full-Heusler Co₂SnV | r²SCAN | density: 8.95 g/cm³
triclinic Bi₂Cl₇Se₄ [#2] | r2SCAN+rVV10 | electrons per atom (filled shells, Bi 6s): 2.0 | band centre from the valence band top (filled shells, Bi 6s): -9.39 eV | electrons per atom (filled shells, Bi 6p): 1.8 | electrons per atom (filled shells, Se 4p): 3.9 | electrons per atom (filled shells, Cl 3p): 5.5 | band centre from the valence band top (filled shells, Cl 3p): -2.08 eV
hexagonal FeGa₃Y₂ [#194] | r²SCAN | plasma frequency: 2.32 eV | rms Fermi velocity: 2.71 ×10⁵ m/s | resistivity times mean free path: 27.4 ×10⁻¹⁶ Ω m² | lowest plasma frequency: 2.27 eV | highest plasma frequency: 2.34 eV | resistivity times mean free path along best axis: 23.5 ×10⁻¹⁶ Ω m²
Sr2InSn [Fm-3m] | r²SCAN | shear modulus: 14.0 GPa | Young's modulus: 36.7 GPa | Poisson ratio: 0.31 | density: 5.11 g/cm³ | hydrostatic bulk modulus: 32.5 GPa | universal anisotropy index: 6.0
SrZnF6 [P-1] | r²SCAN | electron effective mass: 2.80 m_e
SrMgBiI [R-3m] | r2SCAN+rVV10 | mean Bader charge (Sr): 1.49 e | mean Bader charge (Mg): 1.52 e | mean Bader charge (Bi): -2.23 e | mean Bader charge (I): -0.78 e
SrAgZn2In [Imm2] | r²SCAN | permittivity at 633 nm (ε1): -15 | permittivity at 633 nm (ε2): 14
ScVRh4Ga2 [P4/mmm] | r²SCAN | quadrupole coupling size (V): 7.82 MHz | highest NQR line (V): 1.68 MHz | field gradient Vzz (Rh): 1.21 ×10²¹ V/m² | field gradient's asymmetry (Rh): 0.75